{"compound": "ScCaSiH", "space_group": "P6̄m2, #187", "method": "LDA", "density of states within about 0.2 eV of the Fermi level [states/eV per atom]": 0.161, "mean Fermi velocity [10⁵ m/s]": 4.105, "shear modulus (Hill average) [GPa]": 29.78, "Young's modulus (Hill average) [GPa]": 77.40, "Poisson's ratio (Hill average)": 0.299, "longitudinal speed of sound in a polycrystal [km/s]": 6.268}
{"compound": "alpha-MoB₂", "space_group": "P6/mmm, #191", "method": "PBEsol", "density of states within about 0.2 eV of the Fermi level [states/eV per atom]": 0.483, "mean Fermi velocity [10⁵ m/s]": 6.580, "Drude plasma energy (mean over directions) [eV]": 8.335, "Drude plasma energy (in the basal plane) [eV]": 7.968, "Drude plasma energy (along c) [eV]": 9.026, "resistivity times mean free path, ρλ (mean over directions) [10⁻¹⁶ Ω m²]": 5.155}
{"compound": "Al₂Ru₃Ti", "space_group": "P3̄m1, #164", "method": "PBE", "density of states within about 0.2 eV of the Fermi level [states/eV per atom]": 0.595}
{"compound": "Ti₂Ni", "space_group": "P3̄m1, #164", "method": "PBE", "density of states within about 0.2 eV of the Fermi level [states/eV per atom]": 1.136, "mean Fermi velocity [10⁵ m/s]": 2.966}